{"compound": "GeSi2", "space_group": "P3m1", "method": "LDA", "remark": "without LO-TO splitting", "top zone-centre optical mode [cm^-1]": 496}
{"compound": "Pt4Ni2CuAgAl8", "space_group": "Imm2", "system": "+1% (001) biaxial strain", "method": "PET-OMat-S (machine-learned potential)", "strain-induced change in total energy [meV/atom]": 1.086, "average in-plane normal stress (+ tensile, − compressive) [GPa]": 1.255}
{"compound": "SiGe", "space_group": "P63/mmc", "method": "PBEsol", "a-axis length [Å]": 3.925, "lattice parameter c [Å]": 12.83, "crystallographic density Dx [g/cm3]": 3.906, "average nearest-neighbor distance [Å]": 2.373, "minimum distance from Ge to its nearest neighbors [Å]": 2.403, "longest Ge–neighbour distance in the first coordination sphere [Å]": 2.475}
{"compound": "MgGeN2", "space_group": "R3m", "method": "revPBE+D3(BJ)", "wavenumber of the lowest-lying optical phonon at the Brillouin zone centre (negative if imaginary) [cm^-1]": 143.8}
{"compound": "In-Cu-Sn compound In3Cu3Sn2", "space_group": "Pmm2", "method": "MACE-MPA-0 (machine-learned potential)", "wavenumber of the lowest-lying optical phonon at the Brillouin zone centre (negative if imaginary) [cm^-1]": -43.80}
{"compound": "erbium nickel aluminum germanide Er2Ni2AlGe4", "space_group": "Cmce", "method": "PBE", "a-axis length [Å]": 5.613, "unit-cell parameter b [Å]": 14.78, "lattice parameter c [Å]": 7.401}
{"compound": "aluminum gallium nitride AlGa2N3", "space_group": "Cmc21", "system": "uniaxially strained by +3.6% along [010], zero transverse strain", "method": "PBEsol", "strain-induced change in total energy [meV/atom]": 15.08, "longitudinal stress in uniaxial tension (+) or compression (−) [GPa]": 12.05}
{"compound": "MgCdPI", "space_group": "P3m1", "system": "+0.5% biaxial strain in the (0001) plane", "method": "HSE06", "computed minimum direct band gap [eV]": 1.169}